Compound & Symmetry & Case & Functional & Remark & k$_{stretch}$(Zn–N) for the 3 nearest N atoms [eV/Å²] & k$_{stretch}$(Zn–Si) for the 3 nearest Si atoms [eV/Å²] \\
\hline
β-Si3N4 & P63/m & interstitial Zn, neutral & hybrid DFT (HSE06) & rough, as an atom is too loosely held to be harmonic & 1.0 & 2.6 \\